{"formula": "intermetallic AuPdSn2", "sg": "P-3m1, No. 164", "xc": "PBE", "energy of formation [eV/atom]": -0.35}
{"formula": "intermetallic Au5Ag6In3", "sg": "P3m1, No. 156", "xc": "SevenNet-0 (machine-learned potential)", "energy of formation [eV/atom]": 0.01}
{"formula": "intermetallic Pt4NiAl5", "sg": "P3m1, No. 156", "xc": "SevenNet-l3i5 (machine-learned potential)", "energy of formation [eV/atom]": -0.74}
{"formula": "intermetallic Au4InAgSn6", "sg": "P3m1, No. 156", "xc": "PBE", "remark": "doubtful: it includes the strain energy of another functional's geometry", "energy of formation [eV/atom]": -0.07}
{"formula": "wurtzite LiF", "xc": "SevenNet-0 (machine-learned potential)", "energy of formation [eV/atom]": -2.91, "lab value": "LiF (Fm-3m): formation enthalpy -616 kJ/mol (298.15 K)"}
{"formula": "Cu2Sc2S3Se", "sg": "C2, No. 5", "xc": "PBEsol", "energy of formation [eV/atom]": -1.12}
{"formula": "In4N3As", "sg": "Pmm2, No. 25", "xc": "PET-OMAD-S (machine-learned potential)", "energy of formation [eV/atom]": 0.06}
{"formula": "LaGaO3", "sg": "I4/mcm", "xc": "PBEsol", "energy of formation [eV/atom]": -2.81}
{"formula": "CeIrAs (cerium iridium arsenide)", "sg": "P63/mmc, No. 194", "xc": "PET-OMat-S (machine-learned potential)", "energy of formation [eV/atom]": -1.01}
{"formula": "Y3TiO6 (yttrium titanium oxide)", "sg": "P-62m, No. 189", "xc": "r²SCAN", "energy of formation [eV/atom]": -3.48}
{"formula": "NbP (niobium phosphide)", "sg": "Fm-3m, No. 225", "xc": "r²SCAN", "remark": "doubtful: it includes the strain energy of another functional's geometry", "energy of formation [eV/atom]": -0.71}
{"formula": "Y2Co7B3", "sg": "P6/mmm", "xc": "PBE", "energy of formation [eV/atom]": -0.40}
{"formula": "CoNi3Si4 (cobalt nickel silicide)", "sg": "Pm, No. 6", "xc": "LDA", "remark": "doubtful: it includes the strain energy of another functional's geometry", "energy of formation [eV/atom]": -0.60}
{"formula": "Cd6Zn2S3Se5", "sg": "R3m, No. 160", "xc": "PBEsol", "energy of formation [eV/atom]": -0.48}
{"formula": "GaAlAsSb", "sg": "Pmm2, No. 25", "xc": "PBEsol", "remark": "doubtful: it includes the strain energy of another functional's geometry", "energy of formation [eV/atom]": -0.21}
{"formula": "CrCo2NiB4 (chromium cobalt nickel boride)", "sg": "Pm, No. 6", "xc": "LDA", "remark": "doubtful: it includes the strain energy of another functional's geometry", "energy of formation [eV/atom]": -0.43}